Computed values

crystal	space group	functional	maximum zone-centre phonon frequency ω_max of the modelled cell [cm-1]	ΔE_mix vs. Fmm2 In₂Ga₂P₃As and Fmm2 Al₂Ga₂P₃As [meV atom⁻¹]
AlAsGa₂InP₃	Cm	MACE-MPA-0 (machine-learned potential)	411.4	1.514